First-principles data

| crystal | space group | theory | remark | result |
|---|---|---|---|---|
| ZnScGaO4 | R3m | r2SCAN meta-GGA | signs depend on the cell's orientation | piezoelectric charge coefficient d15 3.6 pC/N; piezoelectric charge coefficient d22 1.8 pC/N; piezoelectric charge coefficient d31 1.2 pC/N; piezoelectric charge coefficient d33 -2.8 pC/N |
| BaB2S4 | Cc, no. 9 | r2SCAN meta-GGA | signs depend on the cell's orientation | piezoelectric charge coefficient d11 5.0 pC/N; piezoelectric charge coefficient d12 -9.3 pC/N; piezoelectric charge coefficient d13 6.0 pC/N; piezoelectric charge coefficient d15 15.3 pC/N; piezoelectric charge coefficient d24 -4.1 pC/N; piezoelectric charge coefficient d26 -16.9 pC/N |
| Ge3N4 | I-43d | r2SCAN meta-GGA | signs depend on the cell's orientation | piezoelectric charge coefficient d14 -1.5 pC/N |
| Zn2SnSiN4 | I-4, no. 82 | r2SCAN meta-GGA | signs depend on the cell's orientation | piezoelectric charge coefficient d14 -4.4 pC/N; piezoelectric charge coefficient d15 -0.8 pC/N; piezoelectric charge coefficient d31 -1.0 pC/N; piezoelectric charge coefficient d36 -3.2 pC/N |